Crystal & Space group & Theory & Average volume per atom [A^3/atom] \\
\hline
In2SbSe5 & #12 & r²SCAN+rVV10 & 26 \\
B2O6RhY & #13 & r2SCAN & 10 \\